Computed values

compound	symmetry	case	theory	remark	result
hexagonal Ti2AlO	P63/mmc	single silicon impurity atom	DFT (r2SCAN)	it replaces Al; with a chemical potential of -0.72 eV for the replaced atom	heat of solution from its element -1.05 eV
awaruite (FeNi3)	-	single lanthanum impurity atom	DFT (r2SCAN)	it replaces Fe; with a chemical potential of -0.51 eV for the replaced atom	heat of solution from its element 1.72 eV
fcc palladium	-	single indium impurity atom	DFT (r2SCAN)	it replaces Pd	heat of solution from its element -1.99 eV; heat of solution at saturation 0.09 eV; change of volume 3.5 Å³ per solute atom
tetragonal Cr5Si3	I4/mcm	single arsenic impurity atom	DFT (r2SCAN)	it replaces Si; with a chemical potential of -0.35 eV for the replaced atom	heat of solution from its element 0.13 eV
L12 Ni3Ge	Pm-3m	dilute Ca solute	DFT (r2SCAN)	it replaces Ge; with a chemical potential of -0.98 eV for the replaced atom	heat of solution from its element 1.42 eV
tetragonal TiPt8	I4/mmm	single tin impurity atom	DFT (r2SCAN)	it replaces Ti; with a chemical potential of -4.39 eV for the replaced atom	heat of solution from its element -1.43 eV
tetragonal Ru4Al3B2	P4/mmm	single bismuth impurity atom	DFT (r2SCAN)	it replaces Al; with a chemical potential of -1.45 eV for the replaced atom	heat of solution from its element 2.51 eV
hexagonal titanium monosulfide	P-6m2	dilute Hf-for-Ti substitution (Hf_Ti)	DFT (r2SCAN)	with a chemical potential of -1.56 eV for the replaced atom	heat of solution from its element -1.52 eV
ErMnNi4	F-43m	dilute Si solute	DFT (r2SCAN)	it replaces Ni; with a chemical potential of -0.27 eV for the replaced atom	heat of solution from its element -1.42 eV
cubic CoNi3Si8	Pm-3m	dilute C-for-Si substitution (C_Si)	DFT (r2SCAN)	with a chemical potential of -0.21 eV for the replaced atom	heat of solution from its element 4.10 eV
orthorhombic Mn2CoGe	Imm2	single barium impurity atom	DFT (r2SCAN)	it replaces Mn; with a chemical potential of -0.17 eV for the replaced atom	heat of solution from its element 4.45 eV
hexagonal Cu3Sn	P63/mmc	single strontium impurity atom	DFT (r2SCAN)	it replaces Sn; with a chemical potential of 0.0 eV for the replaced atom	heat of solution from its element 0.53 eV
bcc chromium	-	single titanium impurity atom	DFT (r2SCAN)	it replaces Cr	heat of solution from its element 0.64 eV; heat of solution at saturation 0.64 eV; change of volume 3.9 Å³ per solute atom; solute moment 0.7 μB
B2 nickel monoaluminide	Pm-3m	single cobalt impurity atom	DFT (r2SCAN)	it replaces Ni; with a chemical potential of -0.83 eV for the replaced atom	heat of solution from its element -0.44 eV
CaIrO3	Cmcm	dilute Cu solute	DFT (r2SCAN)	it replaces Ir; with a chemical potential of -0.12 eV for the replaced atom	heat of solution from its element 0.78 eV
tetragonal NiPt3	P4/mmm	single manganese impurity atom	DFT (r2SCAN)	it replaces Pt; with a chemical potential of -0.03 eV for the replaced atom	heat of solution from its element -1.62 eV
fluorite-type CoSi2	Fm-3m	dilute Mo solute	DFT (r2SCAN)	it replaces Si; with a chemical potential of -0.25 eV for the replaced atom	heat of solution from its element 0.48 eV
hexagonal Mn3Ge	P63/mmc	dilute P solute	DFT (r2SCAN)	it replaces Ge; with a chemical potential of -0.48 eV for the replaced atom	heat of solution from its element -0.69 eV
cubic tantalum	Im-3m	single manganese impurity atom	DFT (r2SCAN)	it replaces Ta	heat of solution from its element 0.33 eV; heat of solution at saturation 0.59 eV; change of volume -7.4 Å³ per solute atom
perovskite SrIrO3	Pnma	dilute Sc solute	DFT (r2SCAN)	it replaces Ir; with a chemical potential of 0.0 eV for the replaced atom	heat of solution from its element -8.55 eV
cubic In8SbAs7	F-43m	single cobalt impurity atom	r2SCAN+rVV10	it replaces In; with a chemical potential of -0.4 eV for the replaced atom	heat of solution from its element 1.19 eV
Pt7Cu	Fm-3m	dilute Mn solute	DFT (r2SCAN)	it replaces Cu; with a chemical potential of -0.66 eV for the replaced atom	heat of solution from its element -2.21 eV
NiAs-type rhodium monotelluride	-	single silicon impurity atom	DFT (r2SCAN)	it replaces Te; with a chemical potential of -0.73 eV for the replaced atom	heat of solution from its element -1.47 eV
EuZrSe3	Pnma	dilute Mn solute	DFT (r2SCAN)	it replaces Zr; with a chemical potential of -3.01 eV for the replaced atom	heat of solution from its element -0.57 eV